Compound; Symmetry; Theory; Remark; Energy of formation [eV/atom]; measured
Cu2In; R3m; r²SCAN+D3(BJ)-ATM; -; 0.23; Cu2In (η, P63/mmc): formation enthalpy -24 kJ/mol, or -0.0829 eV/atom
Be4SeO3; P-43m, cubic; r²SCAN+D4; -; -2.05; -
ordered InP0.5Sb0.5; P3m1, trigonal; r2SCAN meta-GGA; -; -0.24; -
CdAg2I4; I-42m; HSE06 hybrid DFT; -; -0.63; -
Mg2Cd3ZnSe6; P-4m2; r2SCAN meta-GGA; -; -1.00; -
AgInSb2; Pmm2, orthorhombic; DFT (PBEsol); -; 0.14; -
ScTiFe4; F-43m, cubic; SevenNet-0 (machine-learned potential); -; -0.37; -
MgCd4S3Te2; R3m, rhombohedral; DFT-LDA; -; -0.59; -
BaSrSb; P4/nmm, tetragonal; DFT-LDA; doubtful: it includes the strain energy of another functional's geometry; -0.84; -
half-Heusler LiCdP; F-43m, cubic; r²SCAN+D3(BJ); -; -0.58; -
YCd2BiO6; R3; r²SCAN+rVV10; -; -1.89; -
NiAgCu3; R3m; HSE06 hybrid DFT; doubtful; 0.09; -
infinite-layer CaCuO2; -; MACE-MPA-0 (machine-learned potential); -; -1.92; -
TlSe-type In0.5Ga0.5Se; -; PET-OMAD-S (machine-learned potential); -; -0.49; -
Zr4V4SnGe3; I4mm, tetragonal; r2SCAN meta-GGA; -; -0.63; -
CaIr2SiGe; I4mm, tetragonal; LAK; -; -0.86; -